Formula & Symmetry & System & Theory & Result \\
\hline
Ti$_4$CuFeSi$_4$ & Cm & - & SG4 & electronic density of states near the Fermi level (within about 0.4 eV) 0.682 states/eV per atom \\
NiTbBC & P4/nmm & Pd at the Ni position (PdNi), 1 in 8 & DFT (PBEsol) & electronic density of states near the Fermi level (within about 0.4 eV) 1.630 states/eV per atom; degree of spin polarisation around E$_F$ -84.35 %; total magnetization of the cell 48.99 μB; largest single-site spin moment (m$_{max}$) 5.984 μB \\
MoTa$_2$N$_3$ & P-62m & - & DFT (r2SCAN) & electronic density of states near the Fermi level (within about 0.4 eV) 0.528 states/eV per atom \\
Pd$_2$SrGeP & I4mm & Li at the Pd position (LiPd), 1 in 10 & hybrid DFT (HSE06) & electronic density of states near the Fermi level (within about 0.4 eV) 0.323 states/eV per atom \\
A15 SnV$_3$ & - & Rh at the Sn position (Rh$_\text{Sn}$), 25% Rh & HISS & electronic density of states near the Fermi level (within about 0.4 eV) 0.704 states/eV per atom \\
ZrTiTe4 & P2/m & neutral Te vacancy (next to 2 Ti and 1 Zr), 24-atom cell & TM & electronic density of states near the Fermi level (within about 0.4 eV) 0.489 states/eV per atom \\
Ga$_2$Ti$_6$P & P-62m & Al at the Ga position (AlGa), 1 in 6 & hybrid DFT (HSE06) & electronic density of states near the Fermi level (within about 0.4 eV) 0.616 states/eV per atom \\
InY$_3$O & P6$_3$/mmc & La at the Y position (LaY), 5.56% La & hybrid DFT (HSE06) & electronic density of states near the Fermi level (within about 0.4 eV) 0.724 states/eV per atom \\